Computed values

According to transition-state theory on optB88-vdW//r²SCAN+rVV10, MoCl5 adsorbed on a-HfO2 with 6.7 F/nm² (A = 1.19 nm² per cell) (remark: not checked against measurements; one patch of a glass that a learned potential made; the slab has a lower form) has an Arrhenius E_des for intact molecular desorption at 250 °C of 1.50 eV, a log10 of the rate coefficient for molecular desorption in s⁻¹ at 150 °C of -0.1, a log10 of the rate coefficient for molecular desorption in s⁻¹ at 250 °C of 3.4, a log10 of the rate coefficient for molecular desorption in s⁻¹ at 350 °C of 5.7 and a log10 of the rate coefficient for molecular desorption in s⁻¹ at 450 °C of 7.3.
According to RPBE//r²SCAN+rVV10, the reaction Mo(CO)2(NO)* + H2 → Mo(CO)(NO)(H2)* + CO on TiN(111), with a full layer of O in the places of the next N, and H on one O in three, carrying the product of O-H* + Mo(MeCp)(CO)2(NO) → O-Mo(CO)2(NO)* + MeCpH (0.93 nm² cell) (remark: not checked against measurements; a higher saddle may lie on the way) has an Ea from the adsorbed state of 1.75 eV and an ETS − E(separated reactants) of 1.77 eV.